According to r²SCAN+rVV10, Y2Be2B2O10H4 [P21] has an E_f of -2.61 eV per atom.